DFT results

We ran PBEsol+D3(BJ) on a two-dimensional (2D) nanosheet of monoclinic ordered AsSbSe0.5Te2.5 (Pm, monoclinic) (2-layer stack) (remark: doubtful) and found that its ionization potential is 4.5 eV.